crystal & symmetry & case & functional & result & measured \\
\hline
In$_2$Al$_3$P$_3$Sb$_2$ & R3m & - & HSE06 & volume per atom 25.8 A^3/atom & - \\
TiNi$_5$Sb & P4/mmm & with the lattice vectors of TiPd$_5$Sb & r²SCAN & near-Fermi-level density of states (DOS, window half-width ≈ 0.2 eV) 0.610 states/eV per atom & - \\
Y$_3$IrPd$_2$Al$_3$ & P$\bar{6}$2m & - & PET-OMat-S (machine-learned potential) & c$_{44}$ 41.84 GPa; Hill-averaged Poisson ratio 0.371; isotropic aggregate V$_P$ 4.371 km/s; transverse sound velocity v$_t$ of the polycrystalline aggregate 1.978 km/s; Debye temperature from elastic constants 245.0 K & - \\
SnClBr3 & Cc & - & B1WC & theoretical smallest direct gap 2.784 eV & - \\
wurtz-stannite Ag$_2$CdSiS$_4$ & - & +0.8% (010) biaxial strain & PBEsol & E(ε) − E(0) 0.686 meV atom⁻¹; average of the two in-plane principal stresses (tension taken as positive) 0.637 GPa & - \\
LiSn & P2/m & - & HISS & theoretical energy band gap 0.00 eV & band gap = 0 eV (metallic, no gap) \\
Ta$_8$MnMo & P$\bar{1}$ & pressurized to 10 GPa & PBEsol & lowest zone-center optical phonon frequency (negative if imaginary) 115.5 1/cm & - \\
K3P & P63/mmc & +1.2% biaxial strain in the (0001) plane & HSE06 & theoretical energy band gap 0.80 eV & - \\